a (11-20)-oriented hcp elemental iron surface in P63/mmc (6.1 Å film) was studied in SevenNet-l3i5 (machine-learned potential), where its E_surf equals 2.29 J/m^2. In the lab, Fe (Im-3m) shows a mean surface energy of 1.95 J/m² (in ultra high vacuum or helium).
The (110) face of silicon(IV) oxide (SiO2) in C2221 (4.3 Å film) was studied in GGA-PBEsol, where its E_vac − E_CBM equals 2.83 eV. Measurements on SiO2 (amorphous) find an electron affinity of 0.9 eV (298 K).
Neutral O in an interstitial position (O_i) in CsKBr2 (cesium potassium bromide) in R-3m (28-atom cell, from the pure elements) was studied in MACE-MPA-0 (machine-learned potential), where its ΔEf equals 0.64 eV.
Within DFT-LDA, 2H-tungsten(IV) telluride is found to have a cell volume per atom of 23.9 Å³ per atom.
Within r²SCAN+SOC, InGaAlSb3 in Imm2 (remark: doubtful: it includes the strain energy of another functional's geometry) is found to have a formation enthalpy of -0.23 eV/atom.
Within DFT-LDA, a (11-20)-oriented Ge4Si3C surface in P3m1 (3.7 Å film) is found to have an ionization potential (IP) of 5.04 eV.
Within r²SCAN+SOC, a neutral missing Ga atom (v_Ga) (5-fold site) in La-Cu-Ga compound LaCuGa3 in I4mm (25-atom cell, from the pure elements) (remark: doubtful: it includes the strain energy of another functional's geometry) is found to have a ΔEf of 1.87 eV.
Within GGA-PBE, a neutral missing Mg atom (v_Mg) (site 2 of 3) in MgZnO2 (magnesium zinc oxide) in Cm (36-atom cell) is found to have a mean radial shift ⟨Δr⟩ of the defect's first neighbours (negative if inward) of 0.230 Å and a maximum displacement of a host atom from its unrelaxed position of 0.243 Å.